Computed values

| Crystal | Space group | System | Theory | Result |
|---|---|---|---|---|
| gadolinium bismuth zirconium oxide (GdBiZr6O16) | #119 | - | DFT-r2SCAN | mass per unit volume 6.90 g cm⁻³; energy relative to competing phases 47 meV per atom; E_coh per atom 6.86 eV per atom |
| Sb2O4(SO4) | #2 | - | the study of doping limits (r2SCAN, against HSE06's band edges) | E_pin(p-type) − E_VBM 0.94 eV; n-type dopability limit below the conduction-band minimum (CBM) -0.04 eV |
| Al2SiSe | #155 | - | DFT-HSE06 | theoretical energy band gap 1.58 eV |
| silver selenide (Ag2Se) | #63 | neutral missing silver atom, at the Ag-rich extreme | DFT-r2SCAN | energy of formation 0.14 eV |